First-principles data

compound  case  method  remark  initial-state O 1s binding-energy shift (relative to its element's mean in the defect-free film) [eV]  initial-state O 1s binding-energy shift (relative to the same atom without the defect) [eV]
low-density a-InGaZnO$_{4}$ (ρ = 4.75 g/cm³)  O atom (bonded to 3 In and 1 Ga; 2.74 Å from the defect) at an O vacancy holding two H (charge +2; as one H on metal and a hydroxyl; the missing O was bonded to 2 In, 1 Ga and 1 Zn; nearest metals Ga at 1.9 Å, In at 2.2 Å, In at 2.6 Å, Zn at 2.6 Å and Zn at 3.5 Å)  r2SCAN  not checked against measurements; a learned potential made the glass; without the cell's charged background, about 0.2 eV higher per unit of positive charge; with the core hole its sign may differ  1.44  0.85